Compound & Functional & Remark & Result \\
\hline
amorphous SiSe (atomic ratio Si:Se = 22:78) & r²SCAN+rVV10 & a learned potential made the glass & density 3.589 g/cm³; Young's modulus 11.236 GPa; mean coordination 2.440; mean bond length 2.309 Å; formation energy -0.252 eV/atom \\
Ca$_{7}$Zr$_{3}$ glass & r2SCAN & a learned potential made the glass; the alloy has partly unmixed & density 2.48 g/cm³ \\